Calculated properties

A fluorine–gallium defect pair (F_i–Ga_Zr) in baddeleyite (zirconia) (charge -1, spin 1/2, about C1 symmetry, nucleus: Zr with 8 O at 2.05 to 2.36 Å, 2.22 Å from the atom with the most spin) was studied in HSE06 (remark: this charge is never the stable one), where its e²qQ/h (⁹¹Zr) equals 23.7 MHz, its η_EFG equals 0.64, its site spin magnetisation (Voronoi-cell integration) equals -0.016 electrons, its l = 0 projected spin population in the atom's PAW sphere equals -0.003 electrons, its integrated p spin density inside the atomic PAW sphere equals -0.001 electrons and its atomic d spin population ρd (PAW sphere) equals -0.012 electrons. Within DD-PBE0 on HSE06 geometries, a tungsten–aluminum defect pair (W_Hf–Al_Zr) in HZO (HfZrO4) (Pc) (polar orthorhombic phase, Hf and Zr in alternate (001) planes, charge -2, spin 3/2, about C1 symmetry, nucleus: Zr with 7 O at 2.02 to 2.41 Å, 3.06 Å from the atom with the most spin) (remark: not checked against measurements) is found to have an e²qQ/h (⁹¹Zr) of 28.4 MHz.